First-principles data

With DFT-LDA, we obtain for SnZrS₂Se₂ [P3m1] (+2.4% biaxial strain in the (0001) plane) an electron band mass of 0.44 m_e. With HSE06 hybrid DFT, we obtain for PbZrSn₂O₆ [P4mm] (at 2.5 GPa) an electron band mass of 0.33 m_e.